Calculated properties

tantalum niobium nitride TaNb₂N₃ in P6̄m2 by GGA-PBE => cell volume per atom 10.9 Å³/atom